Calculations on Nb_{Ti} in TiSi [No. 62] with PBEsol on r²SCAN geometries (remark: not checked against measurements) yield a dissolution energy of Nb with elemental bulk Nb and Ti as reference states of 0.29 eV.
With DFT (r2SCAN), we obtain for Ru on Si's site in Pd2Si [P-62m] (the lowest of the inequivalent sites, rich limits set by the pure elements or spontaneous vacancies, ignoring other compounds) (remark: not checked against measurements) a dissolution energy of Ru from bulk Ru (Pd-rich) of 1.26 eV and a dissolution energy of Ru from bulk Ru (Si-rich) of 3.33 eV.
With RPBE on r²SCAN geometries, we obtain for Pt_{Si} in RhSi [No. 62] (rich limits set by the pure elements or spontaneous vacancies, ignoring other compounds) (remark: not checked against measurements) a dissolution energy of Pt from bulk Pt (Rh-rich) of 1.23 eV and a dissolution energy of Pt from bulk Pt (Si-rich) of 2.82 eV.
Calculations on the V_Si–Cl complex in IrSi [No. 62] (Cl next to 6 Ir and 2 Si, including the vacancy's formation, Cl taken from HCl with release of H2, removed Si referred to the pure element) with r²SCAN+rVV10 on rescaled r²SCAN geometries (remark: not checked against measurements) yield a solution energy without ZPE correction of 4.61 eV and a solution energy including r2SCAN zero-point energy of 4.60 eV.
With PBEsol on r²SCAN geometries, we obtain for Sn_{V} in V₂N [No. 162] (remark: not checked against measurements) a dissolution energy of Sn with elemental bulk Sn and V as reference states of 4.33 eV.
Calculations on an extra Zn atom in amorphous ZrSiO4 (charge +2, Fermi level at mid-gap, mean over cells' lowest sites) with DD-PBE0 on r²SCAN geometries (remark: not checked against measurements; a learned potential made the glass) yield a solution energy referenced to the isolated Zn atom of -2.57 eV.
With DFT (r2SCAN), we obtain for an additional gold atom in the amorphous Ru₅₀Zr₅₀ matrix (relaxed from the largest voids, mean over sites) (remark: not checked against measurements; a learned potential made the glass) an E_sol (ref. bulk Au) of -0.39 eV and a solution energy at the easiest hop's saddle against bulk Au of 0.64 eV.
Calculations on the V_N–Br complex in TaN [No. 189] (Br next to 5 Ta and 6 N, including the vacancy's formation, Br taken from Br2 gas, removed N referred to the pure element) with r²SCAN+rVV10 on rescaled r²SCAN geometries (remark: not checked against measurements) yield a solution energy without ZPE correction of 9.20 eV and a solution energy including r2SCAN zero-point energy of 9.25 eV.
Calculations on Cr_{Ta} in TaSi₂ [No. 180] with optB86b-vdW on r²SCAN geometries (remark: not checked against measurements) yield a dissolution energy of Cr with elemental bulk Cr and Ta as reference states of 1.07 eV.
With DFT (r2SCAN), we obtain for Si_{Mo} in Mo₂C [No. 60] (remark: not checked against measurements) a dissolution energy of Si with elemental bulk Si and Mo as reference states of 1.98 eV.
Calculations on Mo_{Si} in ZrSi₂ [No. 63] (the lowest of the inequivalent sites) with DFT (r2SCAN) (remark: not checked against measurements) yield a dissolution energy of Mo with elemental bulk Mo and Si as reference states of 1.81 eV.
With optB86b-vdW on r²SCAN geometries, we obtain for a Bi dopant on an Al site in ruthenium aluminide [Pm-3m] (chemical potentials bounded by the elemental phases or spontaneous vacancy formation, competing compounds not considered) (remark: not checked against measurements) a dissolution energy of Bi from bulk Bi (Ru-rich) of 1.61 eV and a dissolution energy of Bi from bulk Bi (Al-rich) of 2.87 eV.
With RPBE on r²SCAN geometries, we obtain for Pt_{Os} in Os [No. 194] (remark: not checked against measurements) a dissolution energy of Pt, referenced to bulk Pt of 0.49 eV.
With PBEsol on r²SCAN geometries, we obtain for a single Ag interstitial in silicon-rich amorphous SiN:H with 13% H content (charge +1, Fermi level at mid-gap, mean over cells' lowest sites) (remark: not checked against measurements; the glass is a bond-switching model) an E_sol (ref. bulk Ag) of 1.82 eV and a solution energy referenced to the isolated Ag atom of -1.27 eV.
With DFT (r2SCAN), we obtain for Ru_{Mo} in Mo₃Si [No. 223] (remark: not checked against measurements) a dissolution energy of Ru with elemental bulk Ru and Mo as reference states of 0.53 eV.
With RPBE on r²SCAN geometries, we obtain for Ga_{Ti} in TiC [No. 225] (remark: not checked against measurements) a dissolution energy of Ga with elemental bulk Ga and Ti as reference states of 5.44 eV.
Calculations on La_{Si} in Ti₅Si₃ [No. 193] with PBEsol on r²SCAN geometries (remark: not checked against measurements) yield a dissolution energy of La with elemental bulk La and Si as reference states of 5.29 eV.
Calculations on one CO2 molecule in amorphous GeS2 (at one cell's lowest site, centred 3.14 Å from the nearest atom of the undisturbed glass, closest contact O to S 3.13 Å) with PBE0-D3(BJ) on r²SCAN+rVV10 geometries (remark: not checked against measurements; a learned potential made the glass) yield a solution energy E_sol (gas-phase reference, negative = bound) of -0.40 eV.
With PBE0-D3(BJ) on r²SCAN+rVV10 geometries, we obtain for one Ar atom in Ta₃N₅ in the amorphous state (at one cell's lowest site, centred 2.82 Å from the nearest atom of the undisturbed glass, closest contact Ar to N 2.90 Å) (remark: not checked against measurements; a learned potential made the glass) a solution energy E_sol (gas-phase reference, negative = bound) of 0.06 eV.
Calculations on the V_C–B complex in ZrC [No. 225] (B next to 6 Zr, including the vacancy's formation, B taken from α-rhombohedral B, removed C referred to the pure element) with DFT (r2SCAN) (remark: not checked against measurements) yield a solution energy without ZPE correction of 1.29 eV.
With PBEsol on r²SCAN geometries, we obtain for interstitial Mn in NbN [P-6m2] (remark: not checked against measurements) a dissolution energy of Mn, referenced to bulk Mn of 6.74 eV.
With PBEsol on r²SCAN geometries, we obtain for an additional ruthenium atom in the amorphous Y₂O₃ matrix (charge +1, Fermi level at mid-gap, mean over cells' lowest sites) (remark: not checked against measurements; a learned potential made the glass; the glass settled further in some cells) an E_sol (ref. bulk Ru) of 3.01 eV and a solution energy referenced to the isolated Ru atom of -4.76 eV.
With DFT (r2SCAN), we obtain for Cᵢ in NiSi₂ [No. 225] (most stable site, C next to 3 Si and 1 Ni, C taken from CH4 with release of H2) (remark: not checked against measurements) a solution energy without ZPE correction of 4.81 eV and a dissolution energy including zero-point vibrational energy of 4.27 eV.
With PBEsol on r²SCAN geometries, we obtain for an additional tin atom in the amorphous ZrO₂ matrix (charge +4, Fermi level at mid-gap, mean over cells' lowest sites) (remark: not checked against measurements; a learned potential made the glass) an E_sol (ref. bulk Sn) of -0.23 eV and a solution energy referenced to the isolated Sn atom of -3.79 eV.